Q: What does hybrid DFT (HSE06) give for the hexagonal SrAs2O6 (10-11) surface (P63/mcm, No. 193) (t_film = 3.9 Å)?
A: The electron affinity is 3.56 eV.

Task: estimate the r2SCAN+rVV10 result for the tetragonal Sc3CoIn2 (1 1 0) surface (P4/mmm, No. 123) (t_film = 6.7 Å).
Answer: magnetic moment 0.05 μB per atom